Computed values

| compound | symmetry | functional | remark | result |
|---|---|---|---|---|
| defect chalcopyrite mercury indium selenide | - | r2SCAN and r2SCAN+rVV10 | signs depend on the cell's orientation | ionic part of the EO coefficient r41 -2.28 pm/V; ionic part of the EO coefficient r63 -1.03 pm/V; ionic part of the EO coefficient r51 0.16 pm/V; ionic part of the EO coefficient r13 0.02 pm/V |
| 3R-MoSe2 | R3m | r2SCAN and r2SCAN+rVV10 | signs depend on the cell's orientation | ionic part of the EO coefficient r33 0.08 pm/V; ionic part of the EO coefficient r51 0.01 pm/V; ionic part of the EO coefficient r22 0.11 pm/V; ionic part of the EO coefficient r13 0.01 pm/V |
| ZnBe2Te3 | Cc, no. 9 | r2SCAN | signs depend on the cell's orientation | ionic part of the EO coefficient r33 0.47 pm/V; ionic part of the EO coefficient r21 0.27 pm/V; ionic part of the EO coefficient r62 0.32 pm/V; ionic part of the EO coefficient r11 -0.36 pm/V; ionic part of the EO coefficient r51 -0.20 pm/V; ionic part of the EO coefficient r23 -0.20 pm/V |
| Ca4MgAl2Si3O14 | P1, no. 1 | r2SCAN | signs depend on the cell's orientation | ionic part of the EO coefficient r53 0.68 pm/V; ionic part of the EO coefficient r33 0.66 pm/V; ionic part of the EO coefficient r31 0.44 pm/V; ionic part of the EO coefficient r23 0.48 pm/V; ionic part of the EO coefficient r12 0.38 pm/V; ionic part of the EO coefficient r43 -0.31 pm/V |
| Ba4SbAsO | I4mm, no. 107 | r2SCAN and r2SCAN+rVV10 | signs depend on the cell's orientation | ionic part of the EO coefficient r33 -2.84 pm/V; ionic part of the EO coefficient r51 3.22 pm/V; ionic part of the EO coefficient r13 1.97 pm/V |
| La4O4Se3 | Amm2, no. 38 | r2SCAN | signs depend on the cell's orientation | ionic part of the EO coefficient r51 5.30 pm/V; ionic part of the EO coefficient r13 6.91 pm/V; ionic part of the EO coefficient r33 1.02 pm/V; ionic part of the EO coefficient r23 -0.08 pm/V; ionic part of the EO coefficient r42 -0.08 pm/V |
| ordered Hf0.5Zr0.5O2 | I41md, no. 109 | r2SCAN | signs depend on the cell's orientation | ionic part of the EO coefficient r13 -0.03 pm/V; ionic part of the EO coefficient r51 0.00 pm/V; ionic part of the EO coefficient r33 0.01 pm/V |
| MoP2O8 | P21212, no. 18 | r2SCAN and r2SCAN+rVV10 | signs depend on the cell's orientation | ionic part of the EO coefficient r52 -1.14 pm/V; ionic part of the EO coefficient r41 -1.01 pm/V; ionic part of the EO coefficient r63 -0.03 pm/V |